First-principles data

When CdTe (zincblende, F-43m) is measured, the density is 5.87 g/cm³. At the PBE level, rock-salt CdTe shows a volumetric mass density of 6.919 g/cm3, a mean NN distance of 3.065 angstrom, a cell length a of 6.131 angstrom and a ⟨d_NN⟩ (Cd site, 6-fold coordination) of 3.065 angstrom.